Simulation summary

PET-OMat-S (machine-learned potential) gives 2H-SiC (P63mc) a frequency of the lowest Γ-point optical mode (negative values denote imaginary frequencies) of 256.5 cm⁻¹.